Simulation summary

Crystal & Case & Method & Remark & Zero-point energy correction to the forward activation energy, with hydrogen [eV] & ZPE correction to the forward barrier (D) [eV] & Zero-point correction to the reverse barrier with hydrogen [eV] & Change in reverse barrier height due to zero-point energy, D case [eV] & Zero-point vibrational energy (ZPVE) correction to the energy of reaction, with H [eV] & ZPE correction to the reaction energy (D) [eV] \\
\hline
oxygen vacancy near the a-SiO$_2$/a-InGaZnO$_4$ interface (model 2) & 1.8 Å into the amorphous SiO2 from interface 1, total charge 0, reaction: Si-Si + NH3 → Si-NH2 + H-Si & r²SCAN & one path at one site in one model; may include a change elsewhere in the stack; more than one step, with one saddle converged; only H's modes are counted, with one too many at the saddle; not checked against measurements & -0.014 & -0.010 & 0.073 & 0.051 & -0.087 & -0.062 \\
SiO2 on Si(001) (model 2) & Si dangling bond (backed by three Si, a model of the Pb1 centre) near the interface, 1.1 Å into the Si from interface 2, total charge +1, reaction: Si-H + H on an anion → bare Si + H2 & r²SCAN & one path at one site in one model; the H2 is bound to the site; only H's modes are counted; the same calculation in HSE06 missed its lab check & -0.120 & -0.085 & -0.032 & -0.023 & -0.088 & -0.062 \\
a Si dangling bond (backed by three C) near the interface of nitrided SiO2 on the polar faces of 4H-SiC & 0.7 Å into the 4H-SiC from interface 1, the Si face, (0001), of 4H-SiC against nitrided SiO2, total charge +1, reaction: Si-H + H in a bond of the channel → bare Si + H2 & r²SCAN & one path at one site in one model; the bonds that change differ from those named; only H's modes are counted; the same calculation in HSE06 missed its lab check & -0.099 & -0.070 & -0.002 & -0.002 & -0.097 & -0.068 \\
Si4O5N2 on Si(001) & Si dangling bond (backed by three Si, a model of the Pb1 centre) near the interface, 1.0 Å into the Si from interface 2, total charge 0, reaction: Si-H + H2O → Si-OH + H2 & r²SCAN & one path at one site in one model; the bonds that change differ from those named; the products have a lower arrangement; only H's modes are counted; not checked against measurements & -0.157 & -0.111 & -0.049 & -0.035 & -0.108 & -0.077 \\
a regular Hf-O bond near the interface of HfO2/nitrided SiO2 on Si(001) & 1.1 Å into the amorphous SiO2 from interface 2, the first interface of SiO2 with HfO2, total charge 0, reaction: Hf-O + H2O → Hf-OH + H-O & r²SCAN & one path at one site in one model; the end is hardly a minimum; no saddle lies above both ends; only H's modes are counted, with one too many at the saddle; not checked against measurements & 0.001 & 0.000 & 0.008 & 0.006 & -0.008 & -0.005 \\